Simulation summary

At the r2SCAN level, interstitial H near the interface of Al2O3 on In0.5Ga0.5As(110) (8.0 Å into the In0.5Ga0.5As from interface 2, the lower (110) face of In0.5Ga0.5As against Al2O3, bonded to 1 As at charge +1, bonded to 1 Ga at charge -1) (remark: one site in one model; a metastable level in HSE06; its depth differs with its charge; the same calculation in HSE06 missed its lab check) shows a defect transition level (0/-1) above EV of In₀.₅Ga₀.₅As of 0.08 eV.